Computed values

| Crystal | Space group | Functional | Remark | Mixing energy relative to CsReN2F2 and RbReN2F2 in the C2/c structure [meV/atom] |
|---|---|---|---|---|
| CsRbRe2N4F4 | C2 | revTPSS | doubtful: it includes the strain energy of another functional's geometry | 2.243 |